First-principles data

LDA run on Sr2N (R-3m) finished: DOS near E_F (about ±0.2 eV) = 0.303 states/eV per atom, Fermi-surface average of v_F = 4.889 10⁵ m/s
PBE run on cubic TiNiGe (F-43m, no. 216), on the lattice of TiNiSn finished: arithmetic mean of the Voigt and Reuss shear moduli = 56.66 GPa, E_VRH = 133.4 GPa, elastic stiffness constant C11 = 128.3 GPa, elastic stiffness constant C12 = 39.25 GPa, elastic stiffness constant C44 = 66.60 GPa
LDA run on tetragonal MgSnGe2O4 (I4mm, no. 107), at 1.5 GPa finished: calculated energy gap = 0.7 eV
optB88-vdW run on AuAlSSe (Pmm2) finished: formation energy = -0.4 eV/atom